DFT (PBEsol) run on barium strontium niobium oxide BaSrNb2O6 (space group P4/mmm, no. 123) finished: electronic DOS in a window of about ±0.4 eV centered on the Fermi energy = 0.247 states/eV per atom
r2SCAN meta-GGA run on AgCuIn6 (space group C2/m), (110) surface, 3.9 Å film (remark: doubtful: it includes the strain energy of another functional's geometry) finished: surface energy per unit area = 0.53 J m-2
MACE-MPA-0 (machine-learned potential) run on B3P2Sb (space group I-4m2, no. 119) finished: volume = 13.8 Å3/atom
DFT (PBE) run on Ca2NCl (space group R-3m, no. 166), (11-20) facet, film thickness 10.9 Å finished: ionization energy = 2.95 eV
r2SCAN meta-GGA run on Nb2W2S5Se3 (space group P3m1), I substituting for Se (site 2 of 3), 1 in 9 (remark: doubtful) finished: electronic DOS in a window of about ±0.4 eV centered on the Fermi energy = 0.325 states/eV per atom
DFT (PBE) run on Li3As (space group Fm-3m), neutral Li vacancy (next to 4 As and 4 Li), 64-atom cell finished: average nearest-neighbor outward relaxation at the defect site = -0.426 Å, maximum displacement of a host atom from its unrelaxed position = 0.877 Å
DFT (PBE) run on ZnTe (space group F-43m), Cu substituting for Zn, 1 in 16 finished: theoretical largest gap near E_F = 1.011 eV, theoretical energy of the lowest unoccupied state relative to the highest occupied state = 0.000 eV; vs measured: undoped ZnTe (F-43m): band gap 2.26 eV (bulk)
AM05 run on Si3GeO8 (space group P3, no. 143) finished: hole effective mass (harmonic mean over directions) = 1.935 m_0
DFT (PBE) run on hafnium nitride HfN (space group P6_3/mmc, no. 194), Zr_{Hf} defect, 5.56% Zr-doped, under -3% (0001) epitaxial strain finished: electronic DOS in a window of about ±0.4 eV centered on the Fermi energy = 0.275 states/eV per atom
PET-OMat-S (machine-learned potential) run on hafnium titanium nickel silicide Hf2TiNiSi4 (space group Pm, no. 6) finished: S-wave velocity of the polycrystalline material = 2.408 km s⁻¹, θ_D^el = 320.7 K
DFT (PBE) run on L10 NiZn, (110) facet, film thickness 11.5 Å (remark: doubtful) finished: electronic DOS in a window of about ±0.2 eV centered on the Fermi energy = 0.409 states/eV per atom
DFT (PBEsol) run on silver selenide AgSe (space group F-43m, no. 216), neutral V_{Se} defect, calculated in a cell of 32 atoms finished: average nearest-neighbor outward relaxation at the defect site = 0.677 Å, maximum displacement of a host atom from its unrelaxed position = 0.677 Å
PET-OMAD-S (machine-learned potential) run on NaCl-type HfC, (001) facet, film thickness 20.9 Å finished: surface energy per unit area = 1.91 J m-2; vs measured: HfC (phase not stated): mean surface energy 1.825 J/m² (1773 K, multiphase equilibrium)
DFT (PBE) run on GaAlAsSb (space group P3m1, no. 156), (11-20) facet, film thickness 8.5 Å finished: mean NN distance = 2.519 Å, height difference between the highest and lowest nuclei in the film = 7.237 Å, smallest interatomic separation = 2.440 Å
PBE+D3(BJ) run on LaScTe3 (space group P3m1), sheet, 1 layer finished: hole effective mass (harmonic mean over directions) = 0.579 m_0
BLYP run on magnesium zinc oxide Mg2ZnO3 (space group P2/m, no. 10), neutral Zn_{Mg} defect (site 3 of 3), 48 atoms per supercell, pure elements as reference finished: defect formation energy = 3.14 eV
DFT (PBEsol) run on Pd-Zn-Hg compound Pd6ZnHg (space group P-6m2, no. 187) (remark: doubtful) finished: electronic DOS in a window of about ±0.4 eV centered on the Fermi energy = 0.804 states/eV per atom
DFT (PBE) run on YB4 (space group P4/mbm) finished: E_form = -0.60 eV per atom; vs measured: formation enthalpy -261.7 kJ/mol (UB4 type, 298 K, reaction calorimetry with Pt)
DFT (PBE) run on indium gallium antimonide InGaSb2 (space group Cm, no. 8), (010) facet, film thickness 8.7 Å finished: mean NN distance = 2.837 Å, height difference between the highest and lowest nuclei in the film = 6.580 Å, smallest interatomic separation = 2.725 Å
DFT (PBE) run on cobalt nickel silicide CoNiSi4 (space group R-3m, no. 166), (11-20) facet, film thickness 3.8 Å finished: surface energy per unit area = 1.45 J m-2
PET-OMat-S (machine-learned potential) run on TiVSi4 (space group P2/c), (001) surface, 4.1 Å film finished: surface energy per unit area = 2.17 J m-2
PBE+D3(BJ) run on tin platinum selenide SnPtSe4 (space group P-3m1, no. 164), neutral Sn_{Se} defect (next to 3 Sn), calculated in a cell of 24 atoms (remark: doubtful: it relaxed to a cell whose proportions differ from the given one's by over 8%) finished: electronic DOS in a window of about ±0.4 eV centered on the Fermi energy = 0.295 states/eV per atom
r2SCAN meta-GGA run on WSiC2 (space group P3m1, no. 156), neutral Si_{C} defect (next to 4 Si), calculated in a cell of 32 atoms finished: electronic DOS in a window of about ±0.4 eV centered on the Fermi energy = 0.285 states/eV per atom
PET-MAD-S 1.6 (machine-learned potential) run on Hf2Nb3 (space group Fmmm) (remark: without LO-TO splitting) finished: top zone-centre optical mode = 176 cm-1